Computed values

When a (1 0 0) slab of carborundum (SiC) [P42/mnm] is calculated with DFT (r2SCAN), the surface energy per unit area is 1.87 J/m^2. Experiment gives SiC (hexagonal, P63mc) a mean surface energy of 3 J/m².

We ran DFT (r2SCAN) on a (10-17) slab of lithium scandium oxide (LiScO2) [R-3m] and found that its surface energy per unit area is 0.99 J/m^2.

We ran r2SCAN+rVV10 on a (0 0 1) slab of disodium tellurite (Na2TeO3) [P21/c] and found that its surface energy per unit area is 0.44 J/m^2.

We ran DFT (r2SCAN) on a (1 1 2) slab of Sc4Ru2ZnGa intermetallic [P4/mmm] and found that its surface energy per unit area is 1.56 J/m^2.

When a (3 3 1) slab of holmium digermanate (Ho2Ge2O7) [Fd-3m] is calculated with DFT (r2SCAN) (remark: may be polar), the surface energy per unit area is 1.63 J/m^2.

When the (100) surface of KTl3Cl4 [Im-3m] is calculated with r2SCAN+rVV10, the surface energy per unit area is 0.41 J/m^2.

We ran DFT (r2SCAN) on a (0 0 1) slab of vanadium silicide V5Si12 [C2] (remark: perhaps lowered by a distortion) and found that its surface energy per unit area is 0.50 J/m^2.

We ran DFT (r2SCAN) on a (2 0 1) slab of Ag4FeIr3(SO4)8 [C2/m] and found that its surface energy per unit area is 0.52 J/m^2.

When a (1 1 0) slab of Zn8FeGa3O9N3 [P1] is calculated with DFT (r2SCAN), the surface energy per unit area is 1.24 J/m^2.

We ran DFT (r2SCAN) on a (0001) slab of magnesium zinc nitride MgZn2N2 [P-3m1] and found that its surface energy per unit area is 0.72 J/m^2.

When a (1 3 1) slab of sodium indium gallium oxide Na5In2Ga3O10 [C2/m] is calculated with DFT (r2SCAN), the surface energy per unit area is 0.95 J/m^2.

We ran DFT (r2SCAN) on the (010) surface of Sc2BO [Cmcm] and found that its surface energy per unit area is 1.24 J/m^2.

When the (10-11) surface of BaNd2Ir2H12Te [P-3m1] is calculated with DFT (r2SCAN), the surface energy per unit area is 0.54 J/m^2.

When the (0001) surface of rhombohedral Bi2Se3 [R-3m] is calculated with r2SCAN+rVV10, the surface energy per unit area is 0.15 J/m^2.

We ran DFT (r2SCAN) on a (0 1 0) slab of silver chromium fluoride AgCr2F7 [Pnma] (remark: may be polar) and found that its surface energy per unit area is 1.21 J/m^2.

We ran DFT (r2SCAN) on a (10-14) slab of aluminum rhodium fluoride Al4RhF15 [R-3] and found that its surface energy per unit area is 1.19 J/m^2.